DFT results

Formula & Symmetry & Method & Result \\
\hline
MnFe2Pt & I4/mmm & r2SCAN & average volume of manganese atoms by Bader partitioning 10.6 Å^3; average volume of iron atoms by Bader partitioning 11.5 Å^3; average volume of platinum atoms by Bader partitioning 19.6 Å^3 \\
MnGeOS & P4/nmm & r2SCAN & average volume of manganese atoms by Bader partitioning 10.1 Å^3; average volume of germanium atoms by Bader partitioning 18.7 Å^3; average volume of oxygen atoms by Bader partitioning 13.1 Å^3; average volume of sulfur atoms by Bader partitioning 23.6 Å^3 \\
In$_{5}$RhMg & P4/mmm & r2SCAN & average volume of magnesium atoms by Bader partitioning 7.6 Å^3; average volume of rhodium atoms by Bader partitioning 21.6 Å^3; average volume of indium atoms by Bader partitioning 25.7 Å^3 \\
Al$_{2}$Ag$_{2}$SeS$_{3}$ & C2 & r2SCAN & average volume of silver atoms by Bader partitioning 22.0 Å^3; average volume of aluminum atoms by Bader partitioning 5.5 Å^3; average volume of selenium atoms by Bader partitioning 33.4 Å^3; average volume of sulfur atoms by Bader partitioning 29.3 Å^3 \\
SrMgAg2Zn2 & P-3m1 & r2SCAN & average volume of strontium atoms by Bader partitioning 21.2 Å^3; average volume of magnesium atoms by Bader partitioning 6.7 Å^3; average volume of silver atoms by Bader partitioning 28.7 Å^3; average volume of zinc atoms by Bader partitioning 22.4 Å^3 \\
Bi$_{2}$Na$_{2}$KCs$_{3}$ & P3m1 & r2SCAN+rVV10 & average volume of cesium atoms by Bader partitioning 44.7 Å^3; average volume of potassium atoms by Bader partitioning 27.5 Å^3; average volume of sodium atoms by Bader partitioning 15.0 Å^3; average volume of bismuth atoms by Bader partitioning 80.2 Å^3 \\
Sr2Pd5As3 & Ibam & r2SCAN & average volume of strontium atoms by Bader partitioning 18.2 Å^3; average volume of palladium atoms by Bader partitioning 20.4 Å^3; average volume of arsenic atoms by Bader partitioning 20.5 Å^3 \\
Cu$_{4}$Y$_{3}$Ge$_{2}$Si$_{2}$ & Immm & r2SCAN & average volume of yttrium atoms by Bader partitioning 14.9 Å^3; average volume of copper atoms by Bader partitioning 14.9 Å^3; average volume of germanium atoms by Bader partitioning 20.4 Å^3; average volume of silicon atoms by Bader partitioning 21.9 Å^3 \\